We ran r2SCAN+rVV10 on Cr1 I1 Te1 (P3m1) (remark: the magnetic order is undecided) and found that its net moment is 1.00 μB/atom.
When Si1 Ti8 (P6/mmm) is calculated with r2SCAN, the volume is 16.2 Å³/atom.
When Ge1 La1 P2 (P-1) is calculated with r2SCAN+rVV10, the volume is 22.1 Å³/atom.
When LiV2O4 (Imma) is calculated with r2SCAN+U, the net moment is 0.00 μB/atom.
When Cu2 Ge1 Ni1 P4 (Cm) is calculated with r2SCAN+rVV10, the volume is 15.9 Å³/atom.
We ran r2SCAN on Ca3Ag4Si3 (Amm2) and found that its net moment is 0.00 μB/atom.
When NiAs-type FeSb (P63/mmc) is calculated with r2SCAN, the magnetisation μ0M in r2SCAN is 0.00 T.
When Cr1 Sb1 Sr1 (P4/nmm) (couplings: orders-hse06, transition: Néel, kelvin: 300) is calculated with HSE06 fit to orders, Monte Carlo (remark: classical, and 799 K with the quantum factor), the Néel temperature by the fit to orders in HSE06 is 571 K.
When Ca2WAl (Imma) is calculated with r2SCAN, the energy of formation is -0.07 eV/atom.
We ran r2SCAN on Ba2O(O2) (P4/nmm) and found that its calculated band gap is 1.88 eV.
We ran HSE06, with r2SCAN's spin-orbit correction on Cd1 In1 Sb1 Te1 (R3m) and found that its calculated band gap in the cell is 0.59 eV.
When Cr1 In1 S5 Zn2 (P3m1) is calculated with r2SCAN+rVV10, the energy of formation is -0.91 eV/atom.
We ran HSE06 on Al1 O4 V1 (P3121) and found that its calculated least direct gap is 5.16 eV, its density is 2.34 g/cm³ and its energy above competing phases is 9 meV/atom.
We ran r2SCAN+rVV10 on Zn2Nb2Se5 (Pca21) and found that its largest atomic moment is 0.90 μB, its magnetisation is 0.00 T, its size of the spin polarisation at Fermi level is 0.00 % and its lead of parallel spins over the best other order is -59 meV per magnetic atom.
When Ag1 Sb1 Se1 Te1 (P3m1) is calculated with r2SCAN+rVV10, the volume is 28.4 Å³/atom.
When B1 Hf2 (Pmn21) is calculated with r2SCAN, the energy of formation is -0.52 eV/atom.